{"formula": "free-standing Hf₀.₅Zr₀.₅O₂ slab (parent phase: monoclinic P21/c, orientation: (1̄01), cation layers: 8)", "case": "alternating Hf and Zr planes, bare surfaces", "xc": "r2SCAN+rVV10", "remark": "not checked against measurements; the k-mesh can miss a band edge", "average bulk-based EA of the two surfaces [eV]": 2.44}
{"formula": "polar o-phase (Pca21) ZrO₂ (110) film with 8 layers of metal ions and vacuum on both sides", "case": "polar c axis, coverage of 1 HF per 37 Å² on each face", "xc": "HSE06 on r2SCAN+rVV10 geometries", "remark": "not checked against measurements; sensitive to the arrangement of H; the k-mesh can miss a band edge", "average bulk-based EA of the two surfaces [eV]": 2.79}
{"formula": "freestanding HfO₂ membrane with (001) faces and 6 cation layers, derived from the antipolar orthorhombic Pbca polymorph", "case": "indexed in a 10.0 × 5.2 × 5.0 Å basis, double-sided HF adsorption, 2 per side per 52 Å² cell", "xc": "r2SCAN+rVV10", "remark": "not checked against measurements; sensitive to the arrangement of H; the k-mesh can miss a band edge", "average bulk-based EA of the two surfaces [eV]": 3.44}